DFT (PBE) predicts that tetragonal YCu₄Al₈ in I4/mmm, No. 139 (+3% biaxial strain in the (001) plane) has a D(E) averaged from about 0.4 eV below to about 0.4 eV above EF of 0.289 states/eV per atom.
DFT (PBE) predicts that Sc2NbVAl4Sb4 in C222 (-1.6% biaxial strain in the (010) plane) has a D(E) averaged from about 0.4 eV below to about 0.4 eV above EF of 0.539 states/eV per atom.
RPBE predicts that orthorhombic Ni₃O₂F₄ in Pmn2₁, No. 31 (remark: not the ground state) has a D(E) averaged from about 0.4 eV below to about 0.4 eV above EF of 0.515 states/eV per atom, a spin polarization P close to the Fermi level of -6.65 % and a max. atomic spin moment ms of 1.281 μB.
DFT (PBEsol) predicts that tetragonal KScN₂I₂ in P4/mbm, No. 127 has a D(E) averaged from about 0.4 eV below to about 0.4 eV above EF of 0.387 states/eV per atom.
DFT (PBEsol) predicts that orthorhombic FePtNi₆ in Cmcm, No. 63 (+1.5% biaxial strain in the (010) plane, other dimensions held) has a D(E) averaged from about 0.4 eV below to about 0.4 eV above EF of 1.191 states/eV per atom, a spin polarization P close to the Fermi level of -54.49 %, a max. atomic spin moment ms of 2.894 μB, an E(ε) − E(0) of 8.229 meV/atom and a mean biaxial stress (tension positive) of 7.471 GPa.
DFT-LDA gives monoclinic WTi₃O₈ in C2/m, No. 12 (+2% biaxial strain in the (001) plane, other dimensions held) a D(E) averaged from about 0.4 eV below to about 0.4 eV above EF of 0.553 states/eV per atom and a max. atomic spin moment ms of 0.002 μB.
revPBE predicts that PtGeSSe in P4mm has a D(E) averaged from about 0.4 eV below to about 0.4 eV above EF of 0.375 states/eV per atom.
revTPSS gives orthorhombic CdMnTe₂ in Pmmm, No. 47 (+1.2% shear strain between [010] and [100]) (remark: doubtful) a D(E) averaged from about 0.4 eV below to about 0.4 eV above EF of 0.185 states/eV per atom.
PBE+D3(BJ) predicts that tetragonal Sr₅Ge₃H in I4/mcm, No. 140 (remark: doubtful) has a D(E) averaged from about 0.4 eV below to about 0.4 eV above EF of 0.471 states/eV per atom.
DFT (PBE) predicts that orthorhombic MoFeB in Fmmm, No. 69 (+2% biaxial strain in the (001) plane) has a D(E) averaged from about 0.4 eV below to about 0.4 eV above EF of 0.681 states/eV per atom, a max. atomic spin moment ms of 2.084 μB, an E(ε) − E(0) of 10.67 meV/atom and a mean biaxial stress (tension positive) of 7.654 GPa.
r2SCAN+rVV10 gives orthorhombic VCoSi in Pnma, No. 62 a D(E) averaged from about 0.4 eV below to about 0.4 eV above EF of 0.618 states/eV per atom.
AM05 predicts that monoclinic HfZr₅N₆ in C2/m, No. 12 (+2% biaxial strain in the (100) plane) has a D(E) averaged from about 0.4 eV below to about 0.4 eV above EF of 0.313 states/eV per atom.
DFT (PBEsol) gives WMoN2 in Imm2 a D(E) averaged from about 0.4 eV below to about 0.4 eV above EF of 0.541 states/eV per atom.
PBE+U gives monoclinic MoV₃O₈ in Cm, No. 8 (at 9 GPa) a D(E) averaged from about 0.4 eV below to about 0.4 eV above EF of 0.308 states/eV per atom.
rev-vdW-DF2 predicts that TaSiC2 in P3m1 has a D(E) averaged from about 0.4 eV below to about 0.4 eV above EF of 0.213 states/eV per atom.
DFT-LDA gives monoclinic Fe₃Co₂Ni in P2/m, No. 10 (+2% biaxial strain in the (100) plane, other dimensions held) a D(E) averaged from about 0.4 eV below to about 0.4 eV above EF of 0.981 states/eV per atom, a spin polarization P close to the Fermi level of -64.91 % and a max. atomic spin moment ms of 2.759 μB.